- Cu<sub>2</sub>ZrP<sub>2</sub> (P-3m1): DFT-PBEsol average DOS within approximately ±0.2 eV of the Fermi level 0.144 states/eV per atom
- Co<sub>2</sub>PtNi (Cmmm), -2.25% axial strain along [001] at fixed cross-section: vdW-DF-C09 average DOS within approximately ±0.2 eV of the Fermi level 1.078 states/eV per atom, mean Fermi speed 3.323 10⁵ m/s, spin polarization near E<sub>F</sub> -63.33 %, largest local magnetic moment (spin contribution) 1.600 μB